First-principles data

r²SCAN shifted to the HSE06 gap gives monoclinic Na2MgHfS4 in P2/m, No. 10 a theoretical onset above band gap of 0.08 eV, an onset of direct absorption at 10 per μm of 3.63 eV, a direct absorption at 589 nm of 0.00 per μm and an efficiency of an ideal solar cell 0.5 μm thick by direct absorption of 14.1 %.
r²SCAN shifted to the HSE06 gap gives rhombohedral Ag6HgF8 in R-3, No. 148 a theoretical onset above band gap of 0.08 eV, an onset of direct absorption at 10 per μm of 3.39 eV, a direct absorption at 589 nm of 2.9 per μm and an efficiency of an ideal solar cell 0.5 μm thick by direct absorption of 25.0 %.